{"formula": "Si(111) surface, reconstructed (2×2) with adatoms and rest atoms and initially bare, after adsorbing 7.8 HF per square nanometre", "case": "1.53 nm² supercell", "xc": "r²SCAN+rVV10", "remark": "a rebuilt layer, which a real surface needn't reach; from a provisional projection", "baseline mean ICOHP per surviving Si–Si back bond, prior to modification, surface Si that goes on to bond 1 added H [eV]": -5.23, "⟨ICOHP⟩ of intact Si–Si backbonds, after modification, surface Si with 1 added H [eV]": -5.60}